HSE run on interstitial H in amorphous In-Ga-Zn oxide (In:Ga:Zn = 3:1:2), mean over samples, Fermi level at the conduction band minimum, against ½H2 (remark: a learned potential made the glass; the activation energy is too high, to judge by measurements) finished: sum of the lowest formation energy and the long-range migration barrier, charge +1 = -0.03 eV
HSE06 (relaxed in HSE06) run on interstitial H in a-InGaZnO4 at a reduced density of 5.24 g/cm³, E_F at CBM, ½H2 as reference state, 168-atom structure no. 3 (remark: a learned potential made the glass; the activation energy is too high, to judge by measurements) finished: sum of the lowest formation energy and the long-range migration barrier, charge +1 = 0.06 eV
HISS run on H interstitial in an amorphous In-W mixed oxide (In:W = 5:1 by moles of metal), mean over samples, E_F = E_CBM, vs. ½H2 (remark: a learned potential made the glass; the activation energy is too high, to judge by measurements on In-Ga-Zn oxides) finished: sum of the lowest formation energy and the long-range migration barrier, charge +1 = 0.83 eV
DD-PBE0 run on interstitial H in amorphous In-Sn-Zn oxide (In:Sn:Zn = 4:1:1), 150-atom sample no. 6, Fermi level at the conduction band minimum, against ½H2 (remark: a learned potential made the glass; the activation energy is too high, to judge by measurements on In-Ga-Zn oxides) finished: sum of the lowest formation energy and the long-range migration barrier, charge +1 = 0.26 eV
HSE run on a-SnO2:H_i, E_F at CBM, ½H2 as reference state, 156-atom structure no. 2 (remark: a learned potential made the glass; the activation energy is too high, to judge by measurements on In-Ga-Zn oxides) finished: sum of the lowest formation energy and the long-range migration barrier, charge +1 = -0.34 eV
HSE run on a-Ga2O3:H_i, E_F at CBM, ½H2 as reference state, 180-atom structure no. 3 (remark: a learned potential made the glass; the activation energy is too high, to judge by measurements) finished: sum of the lowest formation energy and the long-range migration barrier, charge +1 = 0.85 eV